Simulation summary

orthorhombic Bi2Ga4O9 (bismuth gallium oxide) (space group No. 55), gap: own, wavelength: 580, thickness: 500
functional: r2SCAN with independent particles and r2SCANh's gap, at 580 nm
refractive index n at 580 nm (below the direct band gap): 2.076
birefringence at 580 nm (if below the direct band gap): 0.030